Computed values

At the TPSS level, I$_{4}$Br$_{3}$F in Imm2, #44 (remark: doubtful: it includes the strain energy of another functional's geometry) shows a ΔE$_{mix}$ vs. Cmcm IBr and Cmcm IF of -7.867 meV atom⁻¹.